Simulation summary

When the (100) GaCoFe surface [I4mm, no. 107] (4.3 Å slab) is calculated with BEEF-vdW, the electron work function is 4.36 eV.
When the (10-10) surface of Hf3RhAu2Al3 [P-62m] (5.8 Å film) is calculated with r2SCAN meta-GGA, the electron work function is 3.58 eV.
We ran optPBE-vdW on the (10-10) surface of Sc2Rh4ZnSn [R-3m] (6.4 Å film) and found that its electron work function is 4.12 eV.
When the (001) surface of MgPd2 [Pnma] (8.1 Å film) is calculated with r2SCAN meta-GGA, the electron work function is 4.04 eV.
When the (110) Pd4Pt5Ru surface [P4/mmm, no. 123] (5.8 Å slab) is calculated with HSE06 hybrid DFT, the electron work function is 5.34 eV.
When the (10-10) Sn2In3PdCa3 surface [P-62m, no. 189] (13.1 Å slab) is calculated with r2SCAN meta-GGA, the electron work function is 3.46 eV.
We ran optB88-vdW on the (11-20) surface of CaMg6Y2 [P6/mmm] (13.5 Å film) and found that its electron work function is 3.78 eV.
We ran DFT-LDA on the (110) surface of MoMn2Al [Fm-3m] (4.1 Å film) (remark: doubtful) and found that its electron work function is 4.48 eV.
We ran DFT (PBEsol) on a sheet of VPdTe4 (remark: doubtful) and found that its electron work function is 4.49 eV.
When the (110) surface of TaW2Mo8 [C2/m] (8.3 Å film) is calculated with EV93, the electron work function is 3.59 eV.
When the (100) surface of BaIn3Bi [I4mm] (4.9 Å film) is calculated with HSE06 hybrid DFT (remark: doubtful: the cells may differ in a second way, such as a distortion that only some of them made, so their differences needn't come from the stated change), the electron work function is 3.45 eV.
We ran r2SCAN meta-GGA on a (11-20)-oriented film of PtSrBaSi (≈11-Å-thick layer with the outermost Ba substituted by La, indices in the ordered crystal's lattice basis) and found that its electron work function is 2.95 eV.